Calculated properties

Calculations on one H2O molecule in amorphous ZrSiO4 (at one cell's bottleneck, in a ring of 4 Zr, 2 Si and 6 O atoms, centred 2.03 Å from the nearest atom of the undisturbed glass, closest contact H to O 1.63 Å) with transition-state theory on r2SCAN+rVV10 (remark: not checked against measurements; a learned potential made the glass; may hold only below about 10^-7 Pa; for the intact gas, which may also react with the glass; a lower path may be missing; uncertain by an order of magnitude or more; a real film may be far more permeable) yield a log10(P in mol/m/s/Pa) for the given cell, dilute-gas regime, 25 °C of -31.5. Calculations on one Kr atom in LaAlO₃ in the amorphous state (at one cell's bottleneck, in a ring of 5 Al and 5 O atoms, centred 1.62 Å from the nearest atom of the undisturbed glass, closest contact Kr to O 2.56 Å) with transition-state theory on r2SCAN+rVV10 (remark: not checked against measurements; a learned potential made the glass; bonds of the glass change; a lower path may be missing; uncertain by an order of magnitude or more; a real film may be far more permeable) yield a log10(P in mol/m/s/Pa) for the given cell, dilute-gas regime, 25 °C of -90.0, a log10(P in mol/m/s/Pa) for the given cell, dilute-gas regime, 200 °C of -62.1 and a log10(P in mol/m/s/Pa) for the given cell, dilute-gas regime, 400 °C of -48.0.